{"compound": "ordered HgS0.2Se0.2Te0.6", "space_group": "R3m", "method": "r2SCAN", "mean atomic volume [A^3/atom]": 32.4}
{"compound": "ordered Hg0.8Zn0.2S0.4Te0.6", "space_group": "R3m", "system": "cell parameters taken from Cd4ZnS2Te3", "method": "r2SCAN", "frequency of the lowest Γ-point optical mode (negative values denote imaginary frequencies) [1/cm]": 13.48}
{"compound": "ordered Cd0.25Zn0.75Se0.25Te0.75", "space_group": "R3m", "method": "WC", "mean atomic volume [A^3/atom]": 28.7}
{"compound": "Ti2Sn", "space_group": "P-62m", "method": "PBEsol", "DOS within ~0.2 eV of EF [states/eV per atom]": 1.184, "ħω_p (directional average) [eV]": 2.202, "basal-plane Drude plasma energy ħω_p [eV]": 2.378, "c-axis unscreened plasma energy [eV]": 1.800, "directionally averaged resistivity–mean free path product [10⁻¹⁶ Ω m²]": 19.45, "basal-plane resistivity scaling figure of merit (ρ0λ) [10⁻¹⁶ Ω m²]": 17.43}
{"compound": "ordered AlP0.8As0.2", "space_group": "I-4", "method": "HSE06", "theoretical minimum direct band gap [eV]": 2.690}
{"compound": "Mg2STe", "space_group": "P3m1", "method": "r2SCAN0", "theoretical bandgap energy [eV]": 3.36}
{"compound": "Ta4Pt", "space_group": "Fmmm", "method": "HISS", "frequency of the lowest Γ-point optical mode (negative values denote imaginary frequencies) [1/cm]": 13.99}
{"compound": "MgLaAg2", "space_group": "R-3m", "method": "PBEsol", "remark": "without LO-TO splitting", "maximum zone-center phonon frequency (no LO-TO splitting) [1/cm]": 233}
{"compound": "Ba2Mg2P2O", "space_group": "I4/mmm", "method": "HSE06", "conduction-band effective mass [mₑ]": 0.25}
{"compound": "Zn6HfO8", "space_group": "Fm-3m", "method": "MACE-MPA-0 (machine-learned potential)", "frequency of the lowest Γ-point optical mode (negative values denote imaginary frequencies) [1/cm]": 57.45}
{"compound": "ordered Cs0.5K0.5CdAs0.25P0.75", "space_group": "Cm", "system": "at p = 0.5 GPa", "method": "r2SCAN", "mean atomic volume [A^3/atom]": 30.2}
{"compound": "NbCu4", "space_group": "I4/m", "method": "r2SCAN", "DOS within ~0.2 eV of EF [states/eV per atom]": 0.612}